Within HSE06 hybrid DFT, the (110) surface of ZnNiCoGe (space group F-43m) (6.0 Å thick film) is found to have a theoretical band gap of 0.00 eV. Within HSE06 hybrid DFT, the point defect N(O) (site 2 of 2) in Ta2BaNaO6 (space group C2/m) (1 out of 18) is found to have a density of electronic states g(E) within roughly 0.4 eV on either side of the Fermi level of 0.135 states/eV per atom. Within PET-OMat-S (machine-learned potential), the neutral point defect Ni(Ge) in Ni3Mn2Ge (space group R-3m) (24-atom supercell, referenced to the pure elements) is found to have a defect formation enthalpy ΔH_f of 0.68 eV. Within PET-MAD-S 1.6 (machine-learned potential), Bi2ScAgLi2 (space group Cm) is found to have a volume of 21.8 A^3/atom. SnIr2U2 (space group P4/mbm) was studied in GAM, where its density of electronic states g(E) within roughly 0.4 eV on either side of the Fermi level equals 2.027 states/eV per atom, its spin polarization near E_F equals 67.67 % and its maximum local spin moment equals 2.065 μ_B. CrZrHf2N4 (space group Pmmm) was studied in r²SCAN+rVV10, where its E_f equals -1.69 eV atom⁻¹. The point defect Al(Ni) in NiPdK2H6 (space group P-3m1) (1 out of 6) was studied in DFT (PBEsol), where its density of electronic states g(E) within roughly 0.4 eV on either side of the Fermi level equals 0.149 states/eV per atom and its spin polarization near E_F equals -2.09 %. Zn substituting for Al in GaAlPAs (space group Pmm2) (1 in 8) was studied in DFT-LDA (remark: doubtful: it includes the strain energy of another functional's geometry), where its ΔE_sub equals 1.20 eV. The (100) surface of PtCaGeSi2 (space group I4mm) (6.4 Å thick film) was studied in r2SCAN meta-GGA, where its mean distance to the closest neighbouring atom equals 2.548 Å, its vertical distance between the film's topmost and bottommost nuclei equals 4.538 Å and its shortest interatomic contact equals 2.320 Å. Sn4Ge4AsO15 (space group Imm2) was studied in DFT (PBEsol), where its theoretical gap between the highest occupied and lowest unoccupied levels equals 0.000 eV. The (10-10) surface of Y2Pt4InGa (space group P-3m1) (11.5 Å film) was studied in HSE06 hybrid DFT, where its density of electronic states g(E) within roughly 0.2 eV on either side of the Fermi level equals 0.410 states/eV per atom. The (010) surface of Y5TeSe5 (space group C2/m) (8.6 Å film) was studied in TM, where its density of electronic states g(E) within roughly 0.2 eV on either side of the Fermi level equals 0.368 states/eV per atom. Within BEEF-vdW, AgLaCaSi3 (space group Fmmm) is found to have a density of electronic states g(E) within roughly 0.4 eV on either side of the Fermi level of 0.381 states/eV per atom. RuHf2Ge2 (space group P4/mbm) was studied in DFT (PBEsol), where its density of electronic states g(E) within roughly 0.2 eV on either side of the Fermi level equals 0.311 states/eV per atom, its shear modulus (VRH average) equals 82.98 GPa, its isotropic Young's modulus in the Voigt–Reuss–Hill (VRH) scheme equals 215.3 GPa, its elastic modulus C11 equals 259.5 GPa, its elastic modulus C12 equals 184.3 GPa and its elastic modulus C13 equals 117.2 GPa. Within DFT (PBEsol), the point defect Gd(Ti) in SnTi3 (space group Pm-3m) (1 out of 24) is found to have a density of electronic states g(E) within roughly 0.4 eV on either side of the Fermi level of 1.421 states/eV per atom, a spin polarization near E_F of 0.26 %, a cell spin magnetic moment of 6.687 μ_B and a maximum local spin moment of 7.032 μ_B. The point defect I(Te) (site 2 of 3) in Pd2PtTe6 (space group P-3m1) (1 out of 24) was studied in v2-sregTM, where its density of electronic states g(E) within roughly 0.4 eV on either side of the Fermi level equals 0.465 states/eV per atom.